PBEsol gives Nb2O5 (Pmma) (-2% biaxial strain in the (001) plane) a me* of 0.51 m0. As measured, Nb2O5 (α) has an electron mass of 4 m_e (oxygen-deficient, n-type, Seebeck effect).